DFT results

bare W(110) against amorphous Si3N4 having 4.3 NH2 and 4.3 NH sites per nm², initial uptake of MoCl5 after the inhibitor isopropanol (100 Pa; a layer with a one-molecule gap in each cell wherever it stays), precursor at 10 Pa
functional: transition-state theory on optB88-vdW//r2SCAN+rVV10 (no better than guessing on published processes)
remark: r2SCAN+rVV10 missed its lab check on sticking probabilities; first steps on ideal surfaces, not a film's selectivity; one patch of a glass that a learned potential made; the slab has a lower form; this approach missed its lab check on selectivity; uptake on Si3N4 is rough; uptake on W(110) is rough
lg of the substrate-to-substrate uptake rate ratio, W(110) divided by Si3N4, T = 250 °C: 0.0
lg of the substrate-to-substrate uptake rate ratio, W(110) divided by Si3N4, T = 400 °C: 0.0
lg of the substrate-to-substrate uptake rate ratio, W(110) divided by Si3N4, T = 550 °C: 0.4